Simulation summary

Q: What does r2SCAN+D3(BJ) give for CuO₆Sn₃Zn₂ [Cmm2] (remark: doubtful: the gap is so narrow that the bands may be inverted)?
A: The electron effective mass is 1.31 electron masses.

Q: What does r²SCAN give for CsSe₃ [P1̄]?
A: The longest distance from Se to its first shell of neighbours is 2.388 Å.